Calculated properties

strontium silicide (SrSi) (space group Cmcm) (on the lattice of CaSi) was studied in DFT (r2SCAN), where its DOS within ~0.2 eV of EF equals 0.272 states/eV per atom, its Fermi velocity averaged over the Fermi surface equals 3.752 10⁵ m/s, its intraband plasma frequency ωp (isotropic average) equals 2.253 eV and its directionally averaged resistivity–mean free path product equals 44.56 10⁻¹⁶ Ω m². cadmium selenide (CdSe) (space group P63/mmc) was studied in WC, where its DOS within ~0.2 eV of EF equals 0.030 states/eV per atom. CdO (space group Fm-3m) (at 6 GPa) was studied in DFT (PBE) (remark: doubtful), where its DOS within ~0.2 eV of EF equals 0.039 states/eV per atom. Within DFT (PBEsol), silver subfluoride (Ag2F) (space group P-3m1) (+2% uniaxial strain along [1-100]) is found to have a DOS within ~0.2 eV of EF of 0.125 states/eV per atom, an intraband plasma frequency ωp (isotropic average) of 4.692 eV, a directionally averaged resistivity–mean free path product of 22.72 10⁻¹⁶ Ω m², a strain energy of 1.244 meV/atom and a uniaxial tensile stress (negative in compression) of 1.362 GPa. Within DFT (PBEsol), Hf2CSn (space group P63/mmc) (on the lattice of Nb2CSn) is found to have a DOS within ~0.2 eV of EF of 0.318 states/eV per atom. Within revPBE, ω-Ti is found to have a DOS within ~0.2 eV of EF of 0.929 states/eV per atom and a Fermi velocity averaged over the Fermi surface of 2.334 10⁵ m/s. Within DFT (PBEsol), lithium cobalt telluride (LiCoTe2) (space group R-3m) is found to have a DOS within ~0.2 eV of EF of 0.506 states/eV per atom and a Fermi velocity averaged over the Fermi surface of 2.727 10⁵ m/s. the Sr-Cd compound SrCd (space group Pm-3m) was studied in DFT (r2SCAN), where its DOS within ~0.2 eV of EF equals 0.686 states/eV per atom and its Fermi velocity averaged over the Fermi surface equals 6.313 10⁵ m/s.